First-principles data

Compound, Case, Functional, Remark, "Common logarithm of the forward reaction rate coefficient (per second, from the adsorbed state) at 250 °C"
amorphous SiO2 with 4.1 OH per nm², "reaction Mo(cht)(CO)3 → Mo(cht)(CO)2* + CO (Mo(cht)(CO)3 = tricarbonyl(cycloheptatriene)molybdenum) at a full inhibitor layer of (dimethylamino)trimethylsilane (bound by SiMe3(NMe2) + H* → SiC3H9* + C2H7N; 2.8 per nm²), 1.45 nm² cell, gas at 10 Pa", transition-state theory on HSE06-D3(BJ)//r²SCAN+rVV10, "not checked against measurements; a spectator ligand has slipped on or left its metal; from a constrained structure, not a true saddle; one patch of a glass that a learned potential made; the slab has a lower form; with estimated vibrations", -15.8